DFT results

InGaZnO4 with an amorphous structure, Ga atom (bonded to 4 O; 2.50 Å from the defect) at an O vacancy holding one H (charge -1; as H on metal; the missing O was bonded to 1 In, 1 Ga and 1 Zn; nearest metals Zn at 2.0 Å, In at 2.1 Å, Ga at 2.2 Å, Ga at 2.6 Å and Ga at 2.9 Å); r²SCAN (remark: not checked against measurements; a learned potential made the glass; it may ionize in a larger cell; metals trap two of the electrons, and in HSE06 such forms are almost never as stable as charge +1; without the cell's charged background, about 0.2 eV higher per unit of positive charge; with the core hole its sign may differ); initial-state Ga 1s binding-energy shift (relative to its element's mean in the defect-free film) -0.24 eV; initial-state Ga 1s binding-energy shift (relative to the same atom without the defect) -0.20 eV
amorphous Ga2O3, Ga atom (bonded to 6 O; to 5 O without the defect; 3.80 Å from the defect) at an O vacancy (charge 0; the missing O was bonded to 3 Ga; nearest metals Ga at 1.7 Å, Ga at 1.9 Å, Ga at 3.1 Å, Ga at 3.2 Å and Ga at 3.7 Å); r²SCAN (remark: not checked against measurements; a learned potential made the glass; includes a lasting rearrangement of the glass; with the core hole its sign may differ); initial-state Ga 1s binding-energy shift (relative to its element's mean in the defect-free film) -0.36 eV; initial-state Ga 1s binding-energy shift (relative to the same atom without the defect) -0.16 eV